DFT results

interstitial Cl in amorphous InGaZnO4 (cooled at 3 K/ps)
functional: r2SCAN meta-GGA
remark: a learned potential made the glass; not checked against measurements; a lower hop is often missed; one hop doesn't show how mobile it is
σ_site of the lowest single-jump barrier for Cl migration, charge -1: 0.52 eV